trigonal GaBiSeO6 (P-31c, trigonal)
functional: r²SCAN
volume: 12.0 Å³/atom

rhombohedral La4Ba3O9 (R3, rhombohedral)
functional: r²SCAN
largest Pockels coefficient: 3.98 pm/V
largest n3r: 31.6 pm/V
largest n3r over the permittivity along the field: 1.20 pm/V